Simulation summary

When Ti2RuNiBi2 (I-42d) is calculated with MACE-MPA-0 (machine-learned potential), the shear modulus (Hill average) is 32.64 GPa, the Young's modulus (Hill average) is 89.78 GPa, the elastic constant C11 is 182.4 GPa, the elastic constant C12 is 89.10 GPa, the elastic constant C13 is 88.48 GPa and the elastic constant C33 is 182.9 GPa.
We ran PBEsol on rhombohedral BaTiO₃ and found that its calculated band gap is 2.33 eV. When BaTiO3 (P4mm) is measured, the band gap is 3.15 eV.